We ran RPBE on a 6-atom Ru cluster on bare TiN(100) (unreacted with the surface) (remark: the same calculation in r2SCAN+rVV10 missed its lab check) and found that its energy of the heaped or upright form less the flat-lying form is -0.46 eV.